In2SiO5 in Cmcm by DFT-HSE06 → calculated smallest valence-to-conduction band gap at the same k-point 3.726 eV, hole effective mass m_h* harmonically averaged over directions 1.570 m0
Au2CdSnTe4 in I-42m by DFT-r2SCAN → calculated VBM–CBM gap 0.00 eV
SrCdS₂O₈ in #164 by r²SCAN+rVV10 → formation energy -2.00 eV/atom
SrCaZn₂Te₂O₁₀ in #5 by DFT-PBEsol (remark: doubtful: the cell and its end members may not have kept one structure) → mixing energy relative to CaZnTeO₅ and SrZnTeO₅ in the C2/c structure -0.403 meV/atom
InB₃P₂Sb₂ in #5 by MACE-MPA-0 (machine-learned potential) → formation energy 0.21 eV/atom
ZrMn₂O₆ in #162 by r²SCAN+rVV10 (remark: not the ground state) → formation energy -2.66 eV/atom
Pt2S3Te in P3m1, +3% biaxial strain in the (0001) plane, other dimensions held by r²SCAN+D3(BJ) → minimum optical phonon frequency ω_min at the Γ point (imaginary modes negative) 29.45 cm⁻¹
YHfInGa in #216 by MACE-MPA-0 (machine-learned potential) → minimum optical phonon frequency ω_min at the Γ point (imaginary modes negative) 87.85 cm⁻¹
ScPtRh₂ in #123, at 10 GPa by DFT-PBEsol → minimum optical phonon frequency ω_min at the Γ point (imaginary modes negative) 164.9 cm⁻¹
Al₂Ga₂N₃As in #156 by SevenNet-0 (machine-learned potential) (remark: doubtful: it relaxed to a cell whose proportions differ from the given one's by over 8%) → mean atomic volume 13.4 Å³ per atom
Li2CdCl2Br2 in Cmmm by r²SCAN+D4 (remark: without LO-TO splitting) → highest-frequency Γ mode without LO–TO splitting 304 cm⁻¹
Hg3SSe2 in P3m1 by r²SCAN-L → formation energy -0.16 eV/atom